First-principles data

hybrid DFT (HSE06) run on SmScSi in I4/mmm, (001) surface, 7.8 Å film finished: work function Φ = 2.26 eV